Computed values

Cleavage on the (0001) plane of Sb in R-3m (A7 structure, cut between atomic planes 2.37 Å apart) was studied in DFT-r2SCAN, where its traction (at a rigid opening of 0.15 Å) equals 0.92 GPa, its traction (at a rigid opening of 0.3 Å) equals 1.34 GPa, its traction (at a rigid opening of 0.45 Å) equals 1.52 GPa, its traction (at a rigid opening of 0.6 Å) equals 1.53 GPa, its traction (at a rigid opening of 0.73 Å) equals 1.50 GPa and its traction (at a rigid opening of 0.8 Å) equals 1.52 GPa.
Within DFT-r2SCAN, cleavage fracture on (110) planes in cobalt monosilicide in P2_13 (B20-type structure, d = 0.39 Å across the cleaved interlayer, both faces ending in Si) (remark: r2SCAN probably overstates the clean faces' magnetism) is found to have a traction (at a rigid opening of 1.05 Å) of 22.5 GPa, a traction (at a rigid opening of 1.4 Å) of 9.92 GPa, a traction (at a rigid opening of 1.9 Å) of 3.55 GPa, a traction (at a rigid opening of 2.6 Å) of 1.95 GPa and a traction (at a rigid opening of 3.6 Å) of 0.88 GPa.
Within DFT-r2SCAN, cleavage fracture on a (01-12) plane decorated with Si_Al substitutional defects in aluminium oxide in R-3c (corundum-type structure, 2.05 Si per nm² or 1 per 2 primitive cells of the plane, neutral cell, cut between atomic planes 1.35 Å apart, with O outermost on both sides) is found to have a traction (at a rigid opening of 0.25 Å) of 37.7 GPa, a traction (at a rigid opening of 0.38 Å) of 40.7 GPa, a traction (at a rigid opening of 0.45 Å) of 40.2 GPa, a traction (at a rigid opening of 0.65 Å) of 34.8 GPa, a traction (at a rigid opening of 0.9 Å) of 25.8 GPa and a traction (at a rigid opening of 1.4 Å) of 12.2 GPa.
Cleavage fracture on (100) planes in vanadium trialuminide in I4/mmm (D0₂₂-type, symmetric mixed V/Al termination, interplanar spacing at the cut 1.87 Å) was studied in DFT-r2SCAN (remark: r2SCAN probably overstates the clean faces' magnetism), where its traction (at a rigid opening of 0.15 Å) equals 14.2 GPa, its traction (at a rigid opening of 0.3 Å) equals 23.6 GPa, its traction (at a rigid opening of 0.45 Å) equals 29.0 GPa, its traction (at a rigid opening of 0.49 Å) equals 29.0 GPa, its traction (at a rigid opening of 0.6 Å) equals 28.0 GPa and its traction (at a rigid opening of 0.8 Å) equals 23.6 GPa.
Cleavage fracture on (001) planes in CuAu in P4/mmm (L10-ordered, one face Cu-terminated and the other Au-terminated, cut across a 1.79 Å interplanar gap) was studied in DFT-r2SCAN, where its traction (at a rigid opening of 1.4 Å) equals 10.6 GPa, its traction (at a rigid opening of 1.9 Å) equals 6.09 GPa, its traction (at a rigid opening of 2.6 Å) equals 2.54 GPa and its traction (at a rigid opening of 3.6 Å) equals 0.65 GPa.